Computed values

* tantalum rhenium silicide TaReSi [P-62m, no. 189]: r²SCAN+rVV10 bulk modulus 281 GPa
* Mn2ScO4 [Imma]: r²SCAN bulk modulus 149 GPa
* GaLiPo2 [I-42d, no. 122]: r²SCAN+rVV10 bulk modulus 27 GPa
* ZnBaB2O5 [C2, no. 5]: r²SCAN bulk modulus 61 GPa
* Ti2TaTl [P4/mmm]: r²SCAN bulk modulus 119 GPa
* manganese iron arsenide MnFeAs [P-62m, no. 189]: r²SCAN bulk modulus 84 GPa
* SrYIn intermetallic [P63/mmc, no. 194]: r²SCAN bulk modulus 38 GPa
* bismuth indium telluride BiInTe2 [R-3m, no. 166]: r²SCAN+rVV10 bulk modulus 37 GPa
* rubidium erbium telluride RbErTe2 [R-3m, no. 166]: r²SCAN+rVV10 bulk modulus 33 GPa
* DyRhIn intermetallic [P-62m, no. 189]: r²SCAN+rVV10 bulk modulus 113 GPa
* Sr(SCN)2 [C2/c]: r²SCAN bulk modulus 27 GPa
* Sc3SiSe2 [Immm, no. 71]: r²SCAN bulk modulus 84 GPa